Simulation summary

Calculations on Ni$_{2}$AlSi$_{3}$ (P$\bar{4}$m2) with r2SCAN meta-GGA yield a net magnetic moment μ of 0.00 μ_B/atom. Calculations on SrCd2As2 (P-3m1) with r²SCAN+rVV10 yield a net magnetic moment μ of 0.00 μ_B/atom. Calculations on Cs4AgPO4 (P21/c) with r2SCAN meta-GGA yield a net magnetic moment μ of 0.00 μ_B/atom. Calculations on In$_{2}$SbTe (R$\bar{3}$m) with r2SCAN meta-GGA yield a net magnetic moment μ of 0.00 μ_B/atom. With r2SCAN meta-GGA, we obtain for Sr8MnGe (P4/nmm) a net magnetic moment μ of 0.03 μ_B/atom. Calculations on Ca$_{7}$LaPt$_{2}$ (C2) with r2SCAN meta-GGA yield a net magnetic moment μ of 0.00 μ_B/atom. Calculations on ordered LiCu$_{2}$Ge$_{0.25}$Si$_{0.75}$ (Pm$\bar{3}$m) with r2SCAN meta-GGA yield a net magnetic moment μ of 0.00 μ_B/atom. Calculations on MgTiTeO$_{6}$ (P4$_{2}$nm) with r²SCAN+U yield a net magnetic moment μ of 0.00 μ_B/atom. Calculations on MgPdCu$_{3}$Bi (R3m) with r2SCAN meta-GGA yield a net magnetic moment μ of 0.00 μ_B/atom. Calculations on Cs3Mo2N5 (R-3c) with HSE06 hybrid DFT yield a net magnetic moment μ of 0.00 μ_B/atom. With r2SCAN meta-GGA, we obtain for KYMg$_{4}$Se$_{6}$ (P$\bar{3}$m1) a net magnetic moment μ of 0.00 μ_B/atom. Calculations on Hf2Zr2Al3C6 (P63/mmc) with r2SCAN meta-GGA yield a net magnetic moment μ of 0.00 μ_B/atom. With r²SCAN+U, we obtain for Y$_{2}$Ni$_{2}$O$_{7}$ (Fd$\bar{3}$m) a net magnetic moment μ of 0.00 μ_B/atom. With r2SCAN meta-GGA, we obtain for Li$_{2}$TiO$_{2}$ (P2$_{1}$/m) a net magnetic moment μ of 0.00 μ_B/atom. Calculations on PbGeTe$_{2}$ (R3m) with r²SCAN+rVV10 yield a net magnetic moment μ of 0.00 μ_B/atom. Calculations on Ta$_{2}$Se (P4/mmm) with r2SCAN meta-GGA yield a net magnetic moment μ of 0.00 μ_B/atom.